Simulation summary

unimolecular rate theory on CCSD(T)//PBE0-D3(BJ) predicts that gaseous Al(CH3CH(CH2)CH3)2(EtCp) (p = 10 Pa, p(N2) = 100 Pa) (remark: the same calculation in ωB97M-V missed its lab check on main-group rates) has a log10 of the total first-order rate constant for one-step unimolecular decomposition, in s⁻¹, at 100 °C of -7.1, a log10 of the total first-order rate constant for one-step unimolecular decomposition, in s⁻¹, at 200 °C of -2.8, a log10 of the total first-order rate constant for one-step unimolecular decomposition, in s⁻¹, at 300 °C of 0.0, a log10 of the total first-order rate constant for one-step unimolecular decomposition, in s⁻¹, at 400 °C of 2.1 and a temperature at which the total single-step unimolecular decomposition rate constant reaches 0.01 s⁻¹ of 225 °C.
HSE06 predicts that Co substituting for Ga (Co(Ga)) in wurtzite GaN (#186) (charge 0, spin 2, about Cs symmetry, nucleus: Ga with 4 N at 1.94 to 1.96 Å, 3.18 Å from the atom with the most spin, mean of 2 alike) has a ⁶⁹Ga nuclear quadrupole coupling eQV_zz/h of 3.13 MHz, an EFG asymmetry (Vxx − Vyy)/Vzz of 0.12, a net spin within the atom's Voronoi cell of 0.006 electrons, an atomic p spin population ρp (PAW sphere) of 0.003 electrons and an integrated d spin density inside the atomic PAW sphere of 0.003 electrons.
optB88-vdW//rev-vdW-DF2 gives MeC(NMe)2* + HCOOH* → MeC(NMe)(NHMe)* + HCOO* on Ni(111) (HMe-amd: N,N'-dimethylacetamidine, Me-amd: N,N'-dimethylacetamidinate) (remark: not checked against measurements) a ΔE_rxn (species adsorbed separately) of -0.44 eV.
r2SCAN+rVV10 predicts that a freestanding (100)-oriented monoclinic Hf0.5Zr0.5O2 (P21/c) thin film with a thickness of 12 cation layers (Hf/Zr/Hf/Zr plane sequence, bare faces) (remark: not checked against measurements; the k-mesh can miss a band edge) has an IP (average of both sides) of 7.53 eV, a depth of the conduction band minimum below the vacuum level, averaged over both faces of 3.54 eV and a calculated bandgap energy (counting any surface states) of 3.98 eV.
rev-vdW-DF2 predicts that the band of the twist of CH2 bonded to two C (mixed with the wag of CH2 bonded to C and Si; one mode per cell) at the reacting site after the step O-H* + Si(nPr)(OMe)3 → O-Si(nPr)(OMe)2* + MeOH on SiO2(101) (α-cristobalite, 4.9 single silanols/nm²) (cell area 1.6 nm²) (remark: such values missed their lab check in r2SCAN+rVV10; the product may have lower forms) has a band position (harmonic approximation) of 1281 cm-1.
HSE06 on r2SCAN geometries predicts that an O atom (bonded to 2 In and 1 Ga; 2.13 Å from the defect) at interstitial H (charge +1; as a hydroxyl; nearest metals In at 2.6 Å, In at 2.6 Å, In at 2.7 Å, Ga at 2.8 Å and Ga at 2.8 Å) in amorphous InGaZnO4 of low density (5.53 g/cm³) (remark: such values missed their lab check; a learned potential made the glass; includes a lasting rearrangement of the glass) has a ¹⁷O NMR quadrupolar coupling parameter C_Q of 5.72 MHz.
PBEsol on HSE06 geometries gives Y substituting for Si (Y(Si)) in 4H-SiC (4H polytype, charge 0, spin 1/2, on the quasi-cubic site of Si, about Cs symmetry, nucleus: Y with 5 C at 2.20 to 2.91 Å, part of the defect, 2.23 Å from the atom with the most spin) a net spin within the atom's Voronoi cell of 0.087 electrons.
optB88-vdW//rev-vdW-DF2 gives the reaction CH2C(O)CHC(CH)O* + O* → CH2C(O)CHC(C)O* + OH* on Ru(0001) (remark: the same calculation in rev-vdW-DF2 missed its lab check) an activation barrier with respect to the separately adsorbed reactants of 1.56 eV.
r2SCAN+rVV10 gives the reaction C3H9Si* + H2O → C3H10OSi + H* at a full inhibitor layer of (dimethylamino)trimethylsilane (bound by SiMe3(NMe2) + H* → SiC3H9* + C2H7N; 2.8 per nm²) on OH-covered Cu2O(100) (5.6 bridging OH per nm²), a model for native Cu oxide (1.43 nm² supercell) (remark: this method missed its lab check on layers' densities and losses) an activation barrier from the adsorbed state of 1.37 eV, an energy of the transition state with respect to the separated reactants of 1.06 eV, a reaction energy to the adsorbed products, relative to the separated reactants of -0.32 eV, an E(separated products) − E(separated reactants) of 0.51 eV and a desorption energy E_des of the gas-phase product of 0.83 eV.
GGA-PBEsol gives the step along [1-11] on the (110) surface of RuAl (Pm-3m) (unreconstructed, one layer high, from the vicinal (6 5 -1) surface with terraces 13.4 Å wide, for the Al atom with 8 neighbours within 3.09 Å) an outward displacement from the bulk position normal to the vicinal surface of -0.09 Å and an average relative bond-length change Δd/d_bulk of -1.3 %.
ωB97M-V/SMD//B3LYP-D4 gives the aqueous cleavage of the Si-Ge bond of Si(GeH3)2F-GeH3 (a cluster model of SiGe) by HF2⁻ (3 further explicit waters, etchant at 1 mol/L, associative path) (remark: this method missed its lab check; rough, as its top isn't a saddle; ωB97M-V's barriers for Ge and SiGe are far above those from measured etch rates) a Δ‡G at 25 °C (greatest increase from the reactants or any preceding local minimum) of 55.0 kJ mol⁻¹, a decadic logarithm of the Eyring–Polanyi rate per bond in s⁻¹ at 25 °C with etchant at 1 mol dm⁻³ of 3.1 and a log_10 of the per-bond second-order Eyring rate constant (M⁻¹ s⁻¹) at 25 °C in the dilute limit of 3.1.
scalar-relativistic r2SCAN predicts that the Pt–Hg pair (neutral atoms, isolated) (spin-polarized (unrestricted), lowest state found) has an expectation value of S² at a separation of 1.6 Å of 0.00, an expectation value of S² at a separation of 1.8 Å of 0.00, an expectation value of S² at a separation of 2 Å of 0.00, an expectation value of S² at a separation of 2.2 Å of 0.28 and an expectation value of S² at a separation of 2.4 Å of 0.56.
r²SCAN predicts that a Ga atom (with a share of the trapped electrons; neighbours O at 1.88, 1.88 and 1.89 Å; nearest metal In at 2.67 Å; 1.57 Å from the defect) at an O vacancy (charge 0; the missing O was bonded to 1 In, 2 Ga and 1 Zn; nearest metals Ga at 1.6 Å, In at 1.6 Å, Zn at 1.9 Å, Ga at 3.2 Å and Ga at 3.2 Å) in amorphous oxide with a metal composition of In:Ga:Zn = 1:2:1 (remark: such values missed their lab check; a learned potential made the glass; includes a lasting rearrangement of the glass) has a NQCC C_Q for Ga-71 of 7.0 MHz and an electric-field-gradient (EFG) asymmetry η of 0.39.
RPA@PBEsol//r2SCAN+rVV10 predicts that Si(100)-(2×1) with one H on each dimer atom and adsorbed ZrCl4 (molecularly adsorbed at 0.85 per nm²) (remark: not checked against measurements) has a ΔE_ads (negative means binding) of -0.41 eV.
optB88-vdW//rev-vdW-DF2 predicts that the reaction Mo(C2H5)Cl3* + H* → MoCl3* + C2H6* on Mo(110) (remark: the same calculation in rev-vdW-DF2 missed its lab check; a bond is so stretched that an adsorbate may be little more than its pieces; further bonds break past the saddle) has an activation barrier with respect to the separately adsorbed reactants of 1.01 eV.
RPBE//rev-vdW-DF2 predicts that the reaction Ir(CH2CHCHCH2)(Cp)* → Ir(CH2CHCHCH2)* + (Cp)* on Ir(111) (remark: the saddle is mainly another motion than the bond's breaking; the reactant is unbound in this method, so this means little) has an activation energy (Ea) relative to the adsorbed reactant state of 1.21 eV.
r2SCAN-D4//ωB97X-D3(BJ) gives gaseous BN (name: boron mononitride) (remark: this method's mean absolute error is over its lab check's limit) an adiabatic electron affinity Eea of 2.94 eV.
transition-state theory on HSE06-D3(BJ)//r2SCAN+rVV10 predicts that the reaction O-[C3H9Si]* + WCl5 → O-WCl4* + [C3H9Si]Cl at a full inhibitor layer of (dimethylamino)trimethylsilane (bound by SiMe3(NMe2) + H* → SiC3H9* + C2H7N; 2.7 per nm²) on OH-terminated amorphous Al2O3 (7.2 OH nm⁻²) (at a gas pressure of 10 Pa, in a 1.11 nm² simulation cell) (remark: not checked against measurements; one patch of a glass that a learned potential made; the slab has a lower form; with estimated vibrations) has a log10[k(400 °C)/s⁻¹] for the adsorbed precursor state reacting of 1.6.
r2SCAN + a Boltzmann size-effect model gives Re3N (#187) (J ⟂ [-12-10] within the (10-10) surface plane, single crystal, Fuchs-Sondheimer-type diffuse surfaces with p = 0) (remark: not checked against measurements; its bulk resistivity comes from a calculation that missed its lab check) a thin-film resistivity at 295 K and 5 nm thickness of 13.7 μΩ-cm, a thin-film resistivity at 295 K and 10 nm thickness of 12.2 μΩ-cm and a thin-film resistivity at 295 K and 20 nm thickness of 11.4 μΩ-cm.
PBEsol on r2SCAN+rVV10 geometries gives CaTiO3 (perovskite, 8 f.u.) with Al-for-Ti substitution (×2) and O vacancy (×1) (zero-stress geometry in P1, lowest-energy atomic arrangement found, axes chosen so that apc ≤ bpc ≤ cpc) (remark: this method missed its lab check) an ion-clamped dielectric constant in the a direction of 5.49, a b-axis optical permittivity of 5.52 and an electronic (ion-clamped) permittivity along c of 5.62.
r²SCAN gives Cd substituting for Si (Cd(Si)) in beta-Si3N4 (#176) (spin-polarized, total moment 1 μB at charge state +1 and 2 μB at charge state 0) (remark: the spin is unsure; a lower electronic state was found; one charge would lose its carrier to a band; such values missed their lab check) a reorganisation energy λ for q = 0, starting at the q = +1 equilibrium geometry of 3.77 eV.
HSE06 on r2SCAN+rVV10 geometries predicts that the 180° domain wall on (100) in polar orthorhombic (Pca21) ZrO2 (with the tetragonal pattern reversed and the polar layers in register, strained across the polar axis by 0% along a and -1.5% along b) (remark: not checked against measurements) has a domain wall energy per unit area of 249.8 mJ/m² and a barrier for the whole wall to move one step with oxygen crossing the cation plane of 29.5 mJ/m².
r²SCAN gives an O atom (bonded to 3 Ga; 2.67 Å from the defect) (the lower in coupling of 2 such) at an O vacancy holding two H (charge 0; as two H on metals; the missing O was bonded to 3 Ga; nearest metals Ga at 1.8 Å, Ga at 1.8 Å, Ga at 2.5 Å, Ga at 3.1 Å and Ga at 3.5 Å) in amorphous Ga2O3 (remark: such values missed their lab check; a learned potential made the glass) a ¹⁷O NMR quadrupolar coupling parameter C_Q of -6.14 MHz and an electric-field-gradient (EFG) asymmetry η of 0.68.
PBE0-D3(BJ)//ωB97X-D3(BJ) gives the gas-phase dissociative electron attachment e⁻ + RhCp(NMe3) → Rh(NMe3)⁻ + Cp (remark: not checked against measurements) a thermodynamic threshold (T = 0 K) of 3.18 eV.